DFT results

When tetragonal La₂TiN₂TeS (I4mm) is calculated with OFR2 (remark: doubtful: it includes the strain energy of another functional's geometry), the energy of mixing from La2TiN2S2 and La2TiN2Te2 in the I4/mmm structure is 8.982 meV/atom.

We ran hybrid DFT (HSE06) on orthorhombic La₄Ti₂N₄Te₃S (Amm2) and found that its energy of mixing from La2TiN2S2 and La2TiN2Te2 in the I4/mmm structure is 13.73 meV/atom.